We ran PET-OMAD-S (machine-learned potential) on W2GeSi3 (P21/m) and found that its polycrystalline shear modulus in the Voigt-Reuss-Hill approximation is 161.3 GPa, its Young's modulus (Voigt–Reuss–Hill average) is 384.5 GPa, its Poisson's ratio (Hill) is 0.192, its longitudinal acoustic velocity (polycrystalline average) is 6.332 km/s, its shear sound speed (polycrystalline) is 3.909 km/s and its Debye temperature from elastic wave velocities is 535.8 K.
When tetragonal AlSnS₂ (I4/mcm, #140) is calculated with PET-OMat-S (machine-learned potential), the polycrystalline shear modulus in the Voigt-Reuss-Hill approximation is 13.85 GPa, the Young's modulus (Voigt–Reuss–Hill average) is 37.18 GPa, the elastic constant C11 is 57.39 GPa, the elastic constant C12 is 37.68 GPa, the elastic constant C13 is 14.00 GPa and the elastic constant C33 is 109.0 GPa.
We ran MACE-MPA-0 (machine-learned potential) on triclinic Ag₄In₄Se₅S₃ (P1, #1) and found that its polycrystalline shear modulus in the Voigt-Reuss-Hill approximation is 12.62 GPa, its Young's modulus (Voigt–Reuss–Hill average) is 34.47 GPa, its ω_max(Γ) of the simulation cell is 293.3 1/cm, its mixing energy relative to AgInS₂ and AgInSe₂ in the Pna21 structure is 3.021 meV atom⁻¹, its Poisson's ratio (Hill) is 0.366 and its longitudinal acoustic velocity (polycrystalline average) is 3.398 km/s.
When orthorhombic Ti₅WRu₆ (Immm, #71) is calculated with PET-OMat-S (machine-learned potential), the polycrystalline shear modulus in the Voigt-Reuss-Hill approximation is 98.93 GPa, the Young's modulus (Voigt–Reuss–Hill average) is 257.8 GPa, the ω_max(Γ) of the simulation cell is 301.0 1/cm, the Poisson's ratio (Hill) is 0.303, the longitudinal acoustic velocity (polycrystalline average) is 6.006 km/s and the shear sound speed (polycrystalline) is 3.194 km/s.
When triclinic Cr₃OsS₄ (P-1, #2) is calculated with MACE-MPA-0 (machine-learned potential), the polycrystalline shear modulus in the Voigt-Reuss-Hill approximation is 47.66 GPa, the Young's modulus (Voigt–Reuss–Hill average) is 125.5 GPa, the ω_max(Γ) of the simulation cell is 362.6 1/cm, the Poisson's ratio (Hill) is 0.317, the longitudinal acoustic velocity (polycrystalline average) is 5.075 km/s and the shear sound speed (polycrystalline) is 2.626 km/s.
When orthorhombic CsRb₂MgBr₅ (Immm, #71) is calculated with PBEsol, the polycrystalline shear modulus in the Voigt-Reuss-Hill approximation is 7.57 GPa, the Young's modulus (Voigt–Reuss–Hill average) is 19.69 GPa, the Poisson's ratio (Hill) is 0.300, the longitudinal acoustic velocity (polycrystalline average) is 2.668 km/s and the shear sound speed (polycrystalline) is 1.426 km/s.
We ran EAM (force field) on orthorhombic Fe₃Ni₄Pd (Cmmm, #65) and found that its polycrystalline shear modulus in the Voigt-Reuss-Hill approximation is 49.16 GPa, its Young's modulus (Voigt–Reuss–Hill average) is 132.5 GPa, its ω_max(Γ) of the simulation cell is 291.2 1/cm, its mixing energy relative to Fe₃Pd₅ and Fe₃Ni₅ in the Cmmm structure is 21.02 meV atom⁻¹, its Poisson's ratio (Hill) is 0.348 and its longitudinal acoustic velocity (polycrystalline average) is 4.842 km/s.
We ran PBEsol on orthorhombic Ag₂GeS₂Se (Cmc2₁, #36) and found that its polycrystalline shear modulus in the Voigt-Reuss-Hill approximation is 15.99 GPa, its Young's modulus (Voigt–Reuss–Hill average) is 44.14 GPa, its Poisson's ratio (Hill) is 0.380, its longitudinal acoustic velocity (polycrystalline average) is 3.966 km/s and its shear sound speed (polycrystalline) is 1.745 km/s.
When rhombohedral TiV₃O₆ (R3, #146) is calculated with SevenNet-l3i5 (machine-learned potential), the polycrystalline shear modulus in the Voigt-Reuss-Hill approximation is 35.71 GPa, the Young's modulus (Voigt–Reuss–Hill average) is 99.83 GPa, the ω_max(Γ) of the simulation cell is 536.2 1/cm, the mixing energy relative to V₂O₃ and Ti₂O₃ in the R-3c structure is -43.16 meV atom⁻¹, the Poisson's ratio (Hill) is 0.398 and the longitudinal acoustic velocity (polycrystalline average) is 6.771 km/s.
We ran SevenNet-l3i5 (machine-learned potential) on cubic Hf₃VN₄ (Pm-3m, #221) (remark: not the ground state) and found that its polycrystalline shear modulus in the Voigt-Reuss-Hill approximation is 105.1 GPa, its Young's modulus (Voigt–Reuss–Hill average) is 280.8 GPa, its ω_max(Γ) of the simulation cell is 436.4 1/cm, its mixing energy relative to HfN and VN in the Fm-3m structure is 4.298 meV atom⁻¹, its Poisson's ratio (Hill) is 0.336 and its longitudinal acoustic velocity (polycrystalline average) is 5.994 km/s.
We ran PET-OMAD-S (machine-learned potential) on TiIrCuAl (F-43m) and found that its polycrystalline shear modulus in the Voigt-Reuss-Hill approximation is 46.58 GPa, its Young's modulus (Voigt–Reuss–Hill average) is 128.6 GPa, its elastic constant C11 is 198.2 GPa, its elastic constant C12 is 169.0 GPa, its elastic constant C44 is 95.98 GPa and its Poisson's ratio (Hill) is 0.380.
When tetragonal SrVAlS₄ (P4/nbm, #125) is calculated with HSE06, the polycrystalline shear modulus in the Voigt-Reuss-Hill approximation is 18.43 GPa, the Young's modulus (Voigt–Reuss–Hill average) is 47.17 GPa, the elastic constant C11 is 55.86 GPa, the elastic constant C12 is 19.96 GPa, the elastic constant C13 is 17.49 GPa and the elastic constant C33 is 112.0 GPa.
We ran PET-OMat-S (machine-learned potential) on rhombohedral SbAsP₆ (R3, #146) and found that its polycrystalline shear modulus in the Voigt-Reuss-Hill approximation is 20.62 GPa, its Young's modulus (Voigt–Reuss–Hill average) is 50.78 GPa, its elastic constant C11 is 51.37 GPa, its elastic constant C12 is 17.99 GPa, its elastic constant C13 is 20.00 GPa and its elastic constant C33 is 67.46 GPa.
When tetragonal CdHg₄Se₂Te₃ (I-4m2, #119) is calculated with PBEsol, the polycrystalline shear modulus in the Voigt-Reuss-Hill approximation is 13.62 GPa, the Young's modulus (Voigt–Reuss–Hill average) is 37.11 GPa, the elastic constant C11 is 69.49 GPa, the elastic constant C12 is 27.03 GPa, the elastic constant C13 is 39.65 GPa and the elastic constant C33 is 54.26 GPa.
When rhombohedral Co₄Ni₂Al₉ (R3, #146) is calculated with PET-OMat-S (machine-learned potential), the polycrystalline shear modulus in the Voigt-Reuss-Hill approximation is 76.18 GPa, the Young's modulus (Voigt–Reuss–Hill average) is 192.2 GPa, the ω_max(Γ) of the simulation cell is 393.1 1/cm, the mixing energy relative to Co₂Al₃ and Ni₂Al₃ in the P-3m1 structure is -3.864 meV atom⁻¹, the Poisson's ratio (Hill) is 0.262 and the longitudinal acoustic velocity (polycrystalline average) is 7.002 km/s.
When orthorhombic ScAsTe (Pnma, #62) is calculated with PBEsol, the polycrystalline shear modulus in the Voigt-Reuss-Hill approximation is 53.07 GPa, the Young's modulus (Voigt–Reuss–Hill average) is 129.9 GPa, the Poisson's ratio (Hill) is 0.224, the longitudinal acoustic velocity (polycrystalline average) is 4.843 km/s, the shear sound speed (polycrystalline) is 2.889 km/s and the Debye temperature from elastic wave velocities is 342.1 K.
We ran PET-OMAD-S (machine-learned potential) on tetragonal CaAuAl (P4/nmm, #129) and found that its polycrystalline shear modulus in the Voigt-Reuss-Hill approximation is 26.65 GPa, its Young's modulus (Voigt–Reuss–Hill average) is 70.04 GPa, its elastic constant C11 is 98.81 GPa, its elastic constant C12 is 33.73 GPa, its elastic constant C13 is 53.37 GPa and its elastic constant C33 is 86.40 GPa.
We ran MACE-MPA-0 (machine-learned potential) on orthorhombic Ag₃Zn₆Ga₂BO₁₂ (I222, #23) and found that its polycrystalline shear modulus in the Voigt-Reuss-Hill approximation is 35.36 GPa, its Young's modulus (Voigt–Reuss–Hill average) is 96.60 GPa, its ω_max(Γ) of the simulation cell is 791.1 1/cm, its mixing energy relative to AgZn₂BO₄ and AgZn₂GaO₄ in the I-42m structure is 8.050 meV atom⁻¹, its Poisson's ratio (Hill) is 0.366 and its longitudinal acoustic velocity (polycrystalline average) is 5.314 km/s.
When orthorhombic BaCa₂Au₂ (Cmc2₁, #36) is calculated with PBEsol, the polycrystalline shear modulus in the Voigt-Reuss-Hill approximation is 10.87 GPa, the Young's modulus (Voigt–Reuss–Hill average) is 29.62 GPa, the Poisson's ratio (Hill) is 0.363, the longitudinal acoustic velocity (polycrystalline average) is 2.740 km/s, the shear sound speed (polycrystalline) is 1.272 km/s and the Debye temperature from elastic wave velocities is 136.9 K.
We ran PET-OMat-S (machine-learned potential) on orthorhombic PdPt₅CoAl₂ (Fmm2, #42) and found that its polycrystalline shear modulus in the Voigt-Reuss-Hill approximation is 61.83 GPa, its Young's modulus (Voigt–Reuss–Hill average) is 167.5 GPa, its ω_max(Γ) of the simulation cell is 320.3 1/cm, its mixing energy relative to Pd₆CoAl₂ and Pt₆CoAl₂ in the Fmmm structure is 0.415 meV atom⁻¹, its Poisson's ratio (Hill) is 0.354 and its longitudinal acoustic velocity (polycrystalline average) is 4.259 km/s.
We ran PET-OMAD-S (machine-learned potential) on hexagonal TiNbGaC (P-6m2, #187) and found that its polycrystalline shear modulus in the Voigt-Reuss-Hill approximation is 102.9 GPa, its Young's modulus (Voigt–Reuss–Hill average) is 251.7 GPa, its elastic constant C11 is 280.4 GPa, its elastic constant C12 is 85.06 GPa, its elastic constant C13 is 91.38 GPa and its elastic constant C33 is 264.8 GPa.
When RbLiBr2 (Immm) is calculated with PET-OMAD-S (machine-learned potential), the polycrystalline shear modulus in the Voigt-Reuss-Hill approximation is 5.92 GPa, the Young's modulus (Voigt–Reuss–Hill average) is 15.86 GPa, the Poisson's ratio (Hill) is 0.340, the longitudinal acoustic velocity (polycrystalline average) is 2.672 km/s, the shear sound speed (polycrystalline) is 1.315 km/s and the Debye temperature from elastic wave velocities is 140.6 K.
We ran PET-OMat-S (machine-learned potential) on MnFe2B (I-4) and found that its polycrystalline shear modulus in the Voigt-Reuss-Hill approximation is 104.2 GPa, its Young's modulus (Voigt–Reuss–Hill average) is 261.0 GPa, its elastic constant C11 is 275.7 GPa, its elastic constant C12 is 140.5 GPa, its elastic constant C13 is 97.54 GPa and its elastic constant C33 is 357.0 GPa.
We ran PET-OMat-S (machine-learned potential) on YScInN3 (Pmmn) and found that its polycrystalline shear modulus in the Voigt-Reuss-Hill approximation is 97.32 GPa, its Young's modulus (Voigt–Reuss–Hill average) is 243.9 GPa, its Poisson's ratio (Hill) is 0.253, its longitudinal acoustic velocity (polycrystalline average) is 6.927 km/s, its shear sound speed (polycrystalline) is 3.984 km/s and its Debye temperature from elastic wave velocities is 558.5 K.
When hexagonal Ti₆CuSe₂ (P-62m, #189) is calculated with SevenNet-0 (machine-learned potential), the polycrystalline shear modulus in the Voigt-Reuss-Hill approximation is 23.08 GPa, the Young's modulus (Voigt–Reuss–Hill average) is 64.22 GPa, the elastic constant C11 is 121.2 GPa, the elastic constant C12 is 84.72 GPa, the elastic constant C13 is 87.16 GPa and the elastic constant C33 is 124.8 GPa.
We ran PBEsol on monoclinic Cs₄Rb₄ZnHgBi₄ (C2/m, #12) and found that its polycrystalline shear modulus in the Voigt-Reuss-Hill approximation is 3.80 GPa, its Young's modulus (Voigt–Reuss–Hill average) is 10.17 GPa, its ω_max(Γ) of the simulation cell is 245.0 1/cm, its mixing energy relative to Cs₂Rb₂HgBi₂ and Cs₂Rb₂ZnBi₂ in the R-3m structure is 0.763 meV atom⁻¹, its Poisson's ratio (Hill) is 0.338 and its longitudinal acoustic velocity (polycrystalline average) is 1.859 km/s.
When monoclinic Nb₂CrFeRu₂ (C2/m, #12) is calculated with PET-OMat-S (machine-learned potential), the polycrystalline shear modulus in the Voigt-Reuss-Hill approximation is 63.84 GPa, the Young's modulus (Voigt–Reuss–Hill average) is 173.2 GPa, the ω_max(Γ) of the simulation cell is 309.6 1/cm, the mixing energy relative to Nb₂CrFe₃ and Nb₂CrRu₃ in the R-3m structure is -10.19 meV atom⁻¹, the Poisson's ratio (Hill) is 0.356 and the longitudinal acoustic velocity (polycrystalline average) is 5.507 km/s.
When MnNiZn3Cd3 (Amm2) is calculated with PET-OMat-S (machine-learned potential), the polycrystalline shear modulus in the Voigt-Reuss-Hill approximation is 26.28 GPa, the Young's modulus (Voigt–Reuss–Hill average) is 66.59 GPa, the ω_max(Γ) of the simulation cell is 201.6 1/cm, the mixing energy relative to MnNiZn₆ and MnNiCd₆ in the P4/mmm structure is 69.24 meV atom⁻¹, the Poisson's ratio (Hill) is 0.267 and the longitudinal acoustic velocity (polycrystalline average) is 3.166 km/s.
We ran PET-OMat-S (machine-learned potential) on MnCo3Ni6 (P21/m) and found that its polycrystalline shear modulus in the Voigt-Reuss-Hill approximation is 87.13 GPa, its Young's modulus (Voigt–Reuss–Hill average) is 225.4 GPa, its ω_max(Γ) of the simulation cell is 293.2 1/cm, its Poisson's ratio (Hill) is 0.293, its longitudinal acoustic velocity (polycrystalline average) is 5.830 km/s and its shear sound speed (polycrystalline) is 3.152 km/s.
When tetragonal Fe₂CoPt₂Ni (P4mm, #99) is calculated with EAM (force field), the polycrystalline shear modulus in the Voigt-Reuss-Hill approximation is 52.17 GPa, the Young's modulus (Voigt–Reuss–Hill average) is 143.2 GPa, the elastic constant C11 is 281.9 GPa, the elastic constant C12 is 131.7 GPa, the elastic constant C13 is 176.3 GPa and the elastic constant C33 is 186.3 GPa.
We ran MACE-MPA-0+D3(BJ) (machine-learned potential) on monoclinic Be₂Ge₂PSbAs₂ (C2, #5) and found that its polycrystalline shear modulus in the Voigt-Reuss-Hill approximation is 37.86 GPa, its Young's modulus (Voigt–Reuss–Hill average) is 97.99 GPa, its ω_max(Γ) of the simulation cell is 568.8 1/cm, its mixing energy relative to Be₂Ge₂PAs₃ and Be₂Ge₂PSb₃ in the C2 structure is 4.159 meV atom⁻¹, its Poisson's ratio (Hill) is 0.294 and its longitudinal acoustic velocity (polycrystalline average) is 5.178 km/s.
When Sn3Ge2Si7 (Cm) is calculated with PBEsol, the polycrystalline shear modulus in the Voigt-Reuss-Hill approximation is 37.54 GPa, the Young's modulus (Voigt–Reuss–Hill average) is 95.58 GPa, the Poisson's ratio (Hill) is 0.273 and the estimated Vickers hardness (empirical correlation) is 5.669 GPa.